Simulation summary

transition-state theory on optB88-vdW//r2SCAN+rVV10 (no better than guessing on published processes) gives the initial uptake of MoOF4 with no inhibitor on bare W(110) vs. amorphous Si3N4, NH2 and NH densities 4.3 and 4.3 nm⁻² (precursor supplied at 10 Pa) (remark: r2SCAN+rVV10 missed its lab check on sticking probabilities; first steps on ideal surfaces, not a film's selectivity; one patch of a glass that a learned potential made; the slab has a lower form; this approach missed its lab check on selectivity; uptake on W(110) may be too high) a log10 of the relative uptake rate on W(110) versus Si3N4 at 250 °C of 0.0, a log10 of the relative uptake rate on W(110) versus Si3N4 at 400 °C of 0.0 and a log10 of the relative uptake rate on W(110) versus Si3N4 at 550 °C of 0.0.